Computed values

Compound, Symmetry, System, Theory, Calculated smallest direct gap [eV], experiment
GaGe3C3N, #6, same cell size and shape as GaSi3C3N, hybrid DFT (HSE06), 3.985, -
zinc telluride, #216, -, hybrid DFT (HSE06), 2.239, band gap = 2.26 eV (bulk)
ordered Hf0.2Ti0.8S2, #12, -, GW (G0W0@r2SCAN), 1.098, -
ordered Sn0.5Ge0.5S0.25Se0.75, #6, "(001) biaxial strain, ε∥ = +3%, ε⊥ = 0", hybrid DFT (HSE06), 1.611, -